{"compound": "Ba6BiSb2Br3", "space_group": "C2/m", "method": "HSE06", "remark": "doubtful: it includes the strain energy of another functional's geometry", "E_mix (ref. Ba₂SbBr and Ba₂BiBr, both R3̄m) [meV/atom]": 0.210}